With LDA against the same mixture, we obtain for SrSe7O15 in Pm, monoclinic (compare: mixture) a LDA decomposition energy (compound minus competing-phase mixture) of 56 meV atom⁻¹.
With LDA against the same mixture, we obtain for Ti2O3F2 in Cmmm, orthorhombic (compare: mixture) a LDA decomposition energy (compound minus competing-phase mixture) of 19 meV atom⁻¹.
With LDA against the same mixture, we obtain for MoB3P5 in P3m1 (compare: mixture) a LDA decomposition energy (compound minus competing-phase mixture) of 51 meV atom⁻¹.
With LDA against the same mixture, we obtain for VTcB2 in I41md (compare: mixture) a LDA decomposition energy (compound minus competing-phase mixture) of -17 meV atom⁻¹.
Calculations on Tm2In in P63/mmc (compare: mixture) with LDA against the same mixture yield a LDA decomposition energy (compound minus competing-phase mixture) of -24 meV atom⁻¹.
Calculations on (PH4)(HF2) in P-42_1m, tetragonal (compare: mixture) with LDA against the same mixture yield a LDA decomposition energy (compound minus competing-phase mixture) of -27 meV atom⁻¹.
With LDA against the same mixture, we obtain for Y2BiAs in R-3m, rhombohedral (compare: mixture) a LDA decomposition energy (compound minus competing-phase mixture) of 23 meV atom⁻¹.
With LDA against the same mixture, we obtain for Ni(OH)3 in R3, rhombohedral (compare: mixture) a LDA decomposition energy (compound minus competing-phase mixture) of -141 meV atom⁻¹.
Calculations on L21 Fe2TiGa (compare: mixture) with LDA against the same mixture yield a LDA decomposition energy (compound minus competing-phase mixture) of -132 meV atom⁻¹.
With LDA against the same mixture, we obtain for Ba2Pt3O8 in C2/m, monoclinic (compare: mixture) a LDA decomposition energy (compound minus competing-phase mixture) of 41 meV atom⁻¹.
Calculations on LiOCN in R3m (compare: mixture) with LDA against the same mixture yield a LDA decomposition energy (compound minus competing-phase mixture) of 124 meV atom⁻¹.
Calculations on Zr2AlN in P6_3/mmc, hexagonal (compare: mixture) with LDA against the same mixture yield a LDA decomposition energy (compound minus competing-phase mixture) of 25 meV atom⁻¹.